With DFT (r2SCAN), we obtain for Ti5Mn4Ga in P4/mmm, No. 123 an interband ε2 (3 eV) of 24 and an interband ε2 (5 eV) of 9.8.
Calculations on RbRa2BiO5 in Immm, No. 71 with DFT (r2SCAN) yield an electron mass (along c) of 0.48 m_e, an electron mass (along a) of 0.50 m_e and an electron mass (along b) of 0.99 m_e.
With r2SCAN+U, we obtain for CoTi(PO4)2 in P-1, No. 2 a volume of 11.6 Å³/atom.
Calculations on Hf4AuIn in P4/mmm, No. 123 with DFT (r2SCAN) yield a calculated band gap with spin-orbit coupling of 0.00 eV.
With DFT (r2SCAN), we obtain for MgHf2S4 in C2/m, No. 12 a nearest neighbours (Hf–S) of 2.53 Å and a nearest neighbours (Mg–S) of 2.57 Å.
With DFT (r2SCAN), we obtain for La2InSbO7 in Imma, No. 74 an elastic constant (C11) of 261 GPa, an elastic constant (C12) of 106 GPa, an elastic constant (C13) of 112 GPa, an elastic constant (C22) of 286 GPa, an elastic constant (C23) of 120 GPa and an elastic constant (C33) of 255 GPa.
Calculations on Ba3YFe2O8 in P-3m1, No. 164 with r2SCAN+U yield a field gradient Vzz (Y) of -5.64 ×10²¹ V/m², a field gradient's asymmetry (Y) of 0.00, a field gradient Vzz (Fe) of -6.37 ×10²¹ V/m² and a field gradient's asymmetry (Fe) of 0.00.
Calculations on Ag6Au2Sb in Immm with DFT (r2SCAN) yield a colour CIELAB (L*) of 88, a colour CIELAB (a*) of 2, a colour CIELAB (b*) of 6 and a colour CIELAB (C*) of 6.
With DFT (r2SCAN), we obtain for La2Ni4BiAs3 in P-4m2, No. 115 a volume of 18.3 Å³/atom.
Calculations on Ba7B4S13 in C2/c with r2SCAN+rVV10 shifted to the HSE06 gap yield a refractive index at long wavelengths of 2.15, an electronic permittivity of 4.64, a refractive index at 589 nm of 2.24, a birefringence at long wavelengths of 0.060, a birefringence at 589 nm of 0.065 and a Abbe number of 18.
Calculations on MnAg2Au in I4/mmm, No. 139 with DFT (r2SCAN) (remark: metallic, and in good metals electrons carry most of the heat) yield a bulk over shear modulus of 3.24, a longitudinal sound speed of 3.73 km/s, a transverse sound speed of 1.74 km/s, a mean sound speed of 1.96 km/s, a Debye temperature of 228 K and a minimum lattice thermal conductivity of 0.61 W/(m K).
With DFT (r2SCAN), we obtain for Ba2Ru3B5 in C2 a field gradient Vzz (Ba) of -22.4 ×10²¹ V/m², a field gradient's asymmetry (Ba) of 0.22, a quadrupole coupling size (Ba) of 128 MHz and a highest NQR line (Ba) of 64.6 MHz.
With DFT (r2SCAN), we obtain for NiPtCu in P4/nmm a reflectance (450 nm) of 61 %, a reflectance (550 nm) of 66 %, a reflectance (633 nm) of 69 % and a reflectance (650 nm) of 69 %.
With DFT (r2SCAN), we obtain for ZrNiZnAl in F-43m, No. 216 a states at the Fermi level of 0.37 per eV per atom.
With r2SCAN+rVV10 shifted to the HSE06 gap, we obtain for C12H12Br2CuN2O3 in P-1, No. 2 a refractive index at long wavelengths of 1.79, an electronic permittivity of 3.20, a refractive index at 589 nm of 1.82, a birefringence at long wavelengths of 0.392, a birefringence at 589 nm of 0.427 and a Abbe number of 32.
With DFT (r2SCAN), we obtain for YMgCu in Pnma, No. 62 a states at the Fermi level per eV per atom of its element (Y 4d) of 1.12 and a states at the Fermi level per eV per atom of its element (Cu 3d) of 0.088.
With DFT (r2SCAN), we obtain for Pd5CuAu6 in Cmmm, No. 65 a mean Bader basin volume (Pd) of 15.0 Å³, a mean Bader basin volume (Cu) of 11.1 Å³ and a mean Bader basin volume (Au) of 17.7 Å³.
With DFT (r2SCAN), we obtain for Ti6FeCo5 in Cmmm, No. 65 a volume of 13.3 Å³/atom.
With r2SCAN+U+rVV10, we obtain for Tl2PbMnCl8 in P2/m a net magnetic moment of 0.00 μB/atom.
Calculations on FrHfCl14 in P1 with r2SCAN+rVV10 yield a field gradient Vzz (Fr) of -8.36 ×10²¹ V/m², a field gradient's asymmetry (Fr) of 0.39, a field gradient Vzz (Hf) of -4.44 ×10²¹ V/m², a field gradient's asymmetry (Hf) of 0.60, a quadrupole coupling size (Hf) of 362 MHz and a highest NQR line (Hf) of 74.6 MHz.
With DFT (r2SCAN), we obtain for TmPt2Sn in P63/mmc, No. 194 a states at the Fermi level per eV per atom of its element (Tm 5d) of 0.46, a states at the Fermi level per eV per atom of its element (Pt 5d) of 0.19, a states at the Fermi level per eV per atom of its element (Sn 5s) of 0.033 and a states at the Fermi level per eV per atom of its element (Sn 5p) of 0.50.
Calculations on AgAsS2O8 in R-3 with DFT (r2SCAN) yield an elastic constant (C15) of 0.6 GPa.
With DFT (r2SCAN), we obtain for LiHg2CdF8 in P-1, No. 2 a magnetisation of 0.073 T and a spin polarisation at Fermi level of -100 %.
With DFT (r2SCAN), we obtain for Ca3La3(BO3)5 in P63mc a shear modulus of 60.8 GPa, a Young's modulus of 156 GPa, a Poisson ratio of 0.28, a density of 4.50 g/cm³, a hydrostatic bulk modulus of 120 GPa and a universal anisotropy index of 0.08.